Relaxed structures from a DFT study of the reaction SiCl4* → SiCl3* + Cl* on Si-terminated tetragonal MoSi2(112) precovered with 14.5 F per nm²

They can include metastable forms and reference structures, such as a clean host or a free molecule. Learned potentials proposed many of the starting structures, and made any amorphous part.

A slab (F18Mo24Si60), relaxed in rev-vdW-DF2 with the first 48 atoms held:
102
Lattice="12.8556 0 0 -3.222 9.6417 0 0 0 27.5" pbc="T T F"
Si 3.178 3.18 6
Si 9.606 3.18 6
Si -0.039 6.394 6
Si 6.389 6.394 6
Si 3.172 9.608 6
Si 9.6 9.608 6
Si 5.609 2.397 6.673
Si 12.036 2.397 6.673
Si 2.392 5.611 6.673
Si 8.82 5.611 6.673
Si -0.825 8.825 6.673
Si 5.603 8.825 6.673
Mo 1.581 1.583 7.321
Mo 8.009 1.583 7.321
Mo 4.793 4.797 7.321
Mo 11.22 4.797 7.321
Mo 1.576 8.011 7.321
Mo 8.004 8.011 7.321
Si 3.982 0.769 7.968
Si 10.41 0.769 7.968
Si 0.765 3.983 7.968
Si 7.193 3.983 7.968
Si 3.977 7.197 7.968
Si 10.404 7.197 7.968
Si 3.196 3.199 8.641
Si 9.624 3.199 8.641
Si -0.02 6.413 8.641
Si 6.407 6.413 8.641
Si 3.191 9.627 8.641
Si 9.619 9.627 8.641
Mo 5.597 2.385 9.289
Mo 12.024 2.385 9.289
Mo 2.38 5.599 9.289
Mo 8.808 5.599 9.289
Mo -0.836 8.813 9.289
Mo 5.591 8.813 9.289
Si 1.57 1.571 9.937
Si 7.997 1.571 9.937
Si 4.781 4.785 9.937
Si 11.209 4.785 9.937
Si 1.564 7.999 9.937
Si 7.992 7.999 9.937
Si 4 0.787 10.609
Si 10.428 0.787 10.609
Si 0.784 4.001 10.609
Si 7.212 4.001 10.609
Si 3.995 7.215 10.609
Si 10.423 7.215 10.609
Mo 3.193 3.186 11.238
Mo 9.595 3.178 11.233
Mo -0.031 6.413 11.23
Mo 6.382 6.38 11.225
Mo 3.184 9.607 11.221
Mo 9.591 9.61 11.241
Si 5.605 2.33 11.89
Si 2.327 5.628 11.903
Si 5.585 8.748 11.898
Si 11.975 2.371 12.044
Si -0.887 8.813 12.044
Si 8.771 5.54 12.059
Si 8.004 1.576 12.431
Si 8.031 7.991 12.439
Si 1.623 1.634 12.52
Si 4.79 4.771 12.491
Si -1.598 4.862 12.495
Si 1.61 8.054 12.491
Mo 4.063 0.804 13.152
Mo 10.363 0.765 13.246
Mo 0.809 4.054 13.153
Mo 4.022 7.19 13.19
Mo 7.167 3.941 13.253
Mo 10.421 7.266 13.26
Si 3.141 3.147 13.787
Si 2.798 9.204 14.249
Si -0.373 6.017 14.355
Si 8.83 9.03 14.429
Si 8.761 2.439 14.523
Si 5.482 2.541 14.522
Si 2.529 5.538 14.525
Si 5.493 8.876 14.462
Si 5.593 5.775 14.568
F 0.729 7.15 14.948
F -0.081 2.966 14.986
F 9.529 6.092 15.036
F -0.022 9.609 15.044
Si 11.355 2.096 15.09
Si 8.133 5.198 15.11
Si -1.43 8.704 15.076
F 0.872 0.495 15.223
F 10.341 3.463 15.346
F 7.129 6.628 15.349
F -0.846 5.455 15.793
F 2.625 9.123 15.854
F 8.326 1.934 15.992
F 5.163 5.293 16.046
F 8.611 8.585 15.963
F 5.393 2.41 16.118
F 2.421 5.405 16.119
F 5.552 8.733 16.06
F 11.458 1.606 16.596
F 8.188 4.731 16.626
F -1.406 8.202 16.58
